Simulation summary

Compound; System; Method; Remark; 0 K thermochemical threshold energy [eV]
the gas-phase dissociative ionization e⁻ + RhF → Rh⁺ + F + 2 e⁻; -; ωB97M-V//ωB97X-D3(BJ); "not checked against measurements; an atom's spin-orbit lowering may be too small"; 11.34
process InHCl2(g) + e⁻ → InCl2(g) + H⁺(g) + 2e⁻; -; CCSD(T)//ωB97X-D3(BJ); not checked against measurements; 16.48
process ReO2F3(g) + e⁻ → ReO2F2(g) + F⁺(g) + 2e⁻; -; B2GP-PLYP-D3(BJ)//ωB97X-D3(BJ); not checked against measurements; 21.62
the gas-phase ion-pair formation e⁻ + n-C6H14 → CH3CHCH2CH2CH2CH3⁺ + H⁻ + e⁻; parent molecule: hexane; PBE0-D3(BJ)//ωB97X-D3(BJ); not checked against measurements; 10.39
gas-phase dissociative electron attachment e⁻ + CoCp(CO)2 → Co(CO)2 + Cp⁻; -; CCSD(T)//ωB97X-D3(BJ); "not checked against measurements; some of this molecule's thresholds have a large triples correction"; 2.35
gas-phase dissociative ionization e⁻ + SnMe3(OSiH3) → SnMe3⁺ + SiH3O + 2 e⁻; -; ωB97M-V//ωB97X-D3(BJ); not checked against measurements; 10.67
gas-phase ion-pair process e⁻ + Si(SiH3)F → SiF⁺ + SiH3⁻ + e⁻; -; ωB97M-V//ωB97X-D3(BJ); not checked against measurements; 8.16
the gas-phase ion-pair formation e⁻ + Fe(CO)3 → Fe(CO)2⁻ + CO⁺ + e⁻; -; PBE0-D3(BJ)//ωB97X-D3(BJ); "not checked against measurements; a ground state's spin is unsure"; 14.45
gas-phase reaction e + Al(OSiH3) → Al⁺ + SiH3O + 2e; -; r2SCAN-D4//ωB97X-D3(BJ); not checked against measurements; 11.85
reaction CH2SH(g) + e⁻ → HSCH⁻(g) + H(g); parent molecule: sulfanylmethyl radical; PBE0-D3(BJ)//ωB97X-D3(BJ); not checked against measurements; 3.32
the gas-phase dissociative ionization e⁻ + ReO3(OMe) → ReO3⁺ + OCH3 + 2 e⁻; -; CCSD(T)//ωB97X-D3(BJ); "not checked against measurements; some of this molecule's thresholds have a large triples correction"; 14.60
the gas-phase dissociative ionization e⁻ + AsH2(iPr) → AsH(iPr)⁺ (rearranged) + H + 2 e⁻; -; ωB97M-V//ωB97X-D3(BJ); not checked against measurements; 10.80
gas-phase dissociative ionization e⁻ + ZrCl(NMe2) → Zr(NMe2) + Cl⁺ + 2 e⁻; -; ωB97M-V//ωB97X-D3(BJ); "not checked against measurements; a ground state's spin is unsure"; 18.16
reaction GeHF3(g) + e⁻ → GeHF2⁻(g) + F(g); -; PBE0-D3(BJ)//ωB97X-D3(BJ); not checked against measurements; 2.74
gas-phase ion-pair formation e⁻ + AsH2Me → AsHMe⁺ + H⁻ + e⁻; -; ωB97M-V//ωB97X-D3(BJ); not checked against measurements; 10.73
gas-phase dissociative electron attachment e⁻ + HfCp2(NH2)2 → HfCp2(NH2) + NH2⁻; -; PBE0-D3(BJ)//ωB97X-D3(BJ); not checked against measurements; 3.03
process PFCl(g) + e⁻ → PCl(g) + F⁺(g) + 2e⁻; -; PBE0-D3(BJ)//ωB97X-D3(BJ); not checked against measurements; 22.18
reaction Si(CF3)Cl3(g) + e⁻ → Si(CF3)Cl2⁻(g) + Cl(g); -; B2GP-PLYP-D3(BJ)//ωB97X-D3(BJ); not checked against measurements; 1.68
the gas-phase dissociative ionization e⁻ + CH3OO → OCH3⁺ (rearranged) + O + 2 e⁻; parent molecule: methylperoxyl radical; ωB97M-V//ωB97X-D3(BJ); not checked against measurements; 9.80
gas-phase dissociative ionization e⁻ + SnH3Me → SnH2Me⁺ + H + 2 e⁻; -; PBE0-D3(BJ)//ωB97X-D3(BJ); not checked against measurements; 10.22
reaction LaBr2(g) + e⁻ → LaBr⁻(g) + Br(g); -; ωB97M-V//ωB97X-D3(BJ); not checked against measurements; 3.52
gas-phase dissociative ionization e⁻ + PhOMe → C7H7O⁺ (SMILES [CH2]Oc1ccccc1) + H + 2 e⁻; parent molecule: anisole; B2GP-PLYP-D3(BJ)//ωB97X-D3(BJ); this method's mean absolute error is over its lab check's limit; 10.91
reaction BF2(NH3)(g) + e⁻ → BF(NH3)⁺(g) + F(g) + 2e⁻; -; CCSD(T)//ωB97X-D3(BJ); not checked against measurements; 12.68
gas-phase dissociative electron attachment e⁻ + CoCl2(SMe2) → CoCl2⁻ + Me2S; -; B2GP-PLYP-D3(BJ)//ωB97X-D3(BJ); "not checked against measurements; spin-contaminated"; -1.68
gas-phase ion-pair formation e⁻ + IrCp(C2Me2) → IrCp⁻ + MeC≡CMe⁺ + e⁻; C2Me2: 2-butyne; PBE0-D3(BJ)//ωB97X-D3(BJ); not checked against measurements; 12.47
electron-impact fragmentation of GeH(OH) gas into the cation Ge(OH)⁺ and the atomic anion H⁻; -; ωB97M-V//ωB97X-D3(BJ); not checked against measurements; 8.86
reaction SeOF(g) + e⁻ → SeF⁻(g) + O(g); -; PBE0-D3(BJ)//ωB97X-D3(BJ); not checked against measurements; 2.18
the gas-phase dissociative ionization e⁻ + RuF2(CO) → RuF2 + CO⁺ + 2 e⁻; -; ωB97M-V//ωB97X-D3(BJ); not checked against measurements; 15.14
gas-phase DEA channel InF3(py) + e⁻ → InF3⁻ + py; py: pyridine; B2GP-PLYP-D3(BJ)//ωB97X-D3(BJ); not checked against measurements; -0.82
the gas-phase dissociative ionization e⁻ + TaF5(OH2) → TaF4(OH2) + F⁺ + 2 e⁻; -; ωB97M-V//ωB97X-D3(BJ); not checked against measurements; 23.65
the gas-phase dissociative ionization e⁻ + AlF3(NHMe2) → AlF3⁺ + HNMe2 + 2 e⁻; -; CCSD(T)//ωB97X-D3(BJ); not checked against measurements; 16.51
process TaH2Cl2(g) + e⁻ → TaH2Cl(g) + Cl⁺(g) + 2e⁻; -; ωB97M-V//ωB97X-D3(BJ); not checked against measurements; 18.02